DFT results

Within PBEsol+D3(BJ), C2N2Se3 [Pnma, no. 62] (at a pressure of 1 GPa) is found to have a computed minimum direct band gap of 1.815 eV.
Within PBEsol, AlLaBaO4 [I4mm, no. 107] (in the BaLaFeO4 lattice) is found to have a computed minimum direct band gap of 2.879 eV.
Ag6AsPS6 [R3] was studied in r2SCAN+D3(BJ), where its computed minimum direct band gap equals 1.852 eV.
Ag6SbPTe6 [R3m] was studied in PBE0@PBE, where its computed minimum direct band gap equals 1.986 eV.
YNa2SbO4 [P2/m, no. 10] was studied in DD-PBE0, where its computed minimum direct band gap equals 3.101 eV.
Al4Ga2As5P [P3m1, no. 156] was studied in LC-ωPBE, where its computed minimum direct band gap equals 6.791 eV.
bismuth diselenide [P-1, no. 2] (at a pressure of 2 GPa) was studied in r2SCAN+D3(BJ), where its computed minimum direct band gap equals 0.727 eV.
MoCaSrO5 [P1, no. 1] was studied in r2SCAN, where its computed minimum direct band gap equals 3.265 eV.
Within PBEsol, AuLiBr2 [R-3m, no. 166] is found to have a computed minimum direct band gap of 2.713 eV.
ordered Hf0.8Zr0.2S2 [C2/m, no. 12] was studied in evGW0@r2SCAN, where its computed minimum direct band gap equals 2.067 eV.
ordered Cd0.125Mg0.875S0.625Se0.375 [P3m1, no. 156] was studied in r2SCAN0, where its computed minimum direct band gap equals 4.330 eV.
Within optB88-vdW, GaBN2 [R3m, no. 160] is found to have a computed minimum direct band gap of 3.295 eV.
SnGeSi4N8 [I-4] was studied in BEEF-vdW, where its computed minimum direct band gap equals 2.669 eV.
Within HSE06, Na2AgCoCl6 [P-3m1] is found to have a computed minimum direct band gap of 2.565 eV.
epsilon-bismuth(III) oxide [Pccn, no. 56] was studied in HSE06, where its computed minimum direct band gap equals 3.284 eV and its median optical transition energy equals 7.061 eV. Experimentally, Bi2O3 (β, tetragonal, P-421c) has a band gap of 2.58 eV.
Within evGW0@PBEsol, arsenic(III) chloride [R-3, no. 148] (at a pressure of 4 GPa) is found to have a computed minimum direct band gap of 5.408 eV.